Computed values

(101) surface of α-cristobalite SiO2 with a single-silanol density of 4.9 nm⁻², Si atom (in C4H15HfN2O3Si; bonded to H, O and 2 N) of the adsorbed product of the step Hf-O-H* + SiH(NMe2)3 → Hf-O-SiH(NMe2)2* + HNMe2 (earlier: HfCl4 binds at O-H and loses Cl as HCl, then H2O replaces the grafted group's Cl with OH, releasing HCl (three times)), coverage 0.61 per nm²; r²SCAN ΔSCF on r²SCAN+rVV10 geometries (remark: its lab check passed, but had no case like this; the product may have lower forms); BE(Si 2p3/2) relative to E_vac of the surface prior to adsorption (single-line experimental calibration) 107.15 eV; Si 2p3/2 CLS relative to the substrate component -1.49 eV; initial-state contribution to the Si 2p3/2 core-level shift relative to the substrate peak -1.16 eV; final-state relaxation term in BE(Si 2p3/2) − BE(substrate Si 2p3/2) -0.33 eV
Si(100)(2×1) with 0.5 ML NH2 and 0.5 ML H paired on each dimer, with NH2 confined to one side of the row, Si atom (bonded to H and 3 Cl, and to N of the surface) of intact adsorbed SiHCl3, coverage 0.85 per nm²; HSE06 ΔSCF on r²SCAN+rVV10 geometries (remark: its lab check passed, but had no case like this); BE(Si 2p3/2) relative to E_vac of the surface prior to adsorption (single-line experimental calibration) 106.78 eV; Si 2p3/2 CLS relative to the substrate component 3.43 eV
hydroxylated (-111) surface of monoclinic HfO2 with 2.3 terminal and 2.3 bridging OH groups per nm², Si atom (in C3H7Cl2Si; bonded to C and 2 Cl, and to O of the surface) of reacted Si(nPr)Cl3 (split into C3H7Cl2Si (on Hf and O) and Cl (on Hf)), coverage 0.76 per nm²; PBEsol ΔSCF on r²SCAN+rVV10 geometries (remark: its lab check passed, but had no case like this; other products may be lower); BE(Si 2p3/2) relative to E_vac of the surface prior to adsorption (single-line experimental calibration) 107.19 eV
(0001)-oriented β-Si3N4 with surface concentrations of 6.0 × 10¹⁴ NH2/cm² and 6.0 × 10¹⁴ NH/cm², Si atom (in SiH2; bonded to 2 H, and to N of the surface) of the adsorbed product of the step N-SiH3* + H → N-SiH2* + H2 (earlier: SiH3(NiPr2) binds at N-H and loses NiPr2 as HNiPr2), coverage 0.67 per nm²; r²SCAN ΔSCF on r²SCAN+rVV10 geometries (remark: its lab check passed, but had no case like this; the product may have lower forms; less sure, as electrons probably drifted into a level that the hole pulls down); BE(Si 2p3/2) relative to E_vac of the surface prior to adsorption (single-line experimental calibration) 104.73 eV; Si 2p3/2 CLS relative to the substrate component 0.06 eV; final-state relaxation term in BE(Si 2p3/2) − BE(substrate Si 2p3/2) 0.10 eV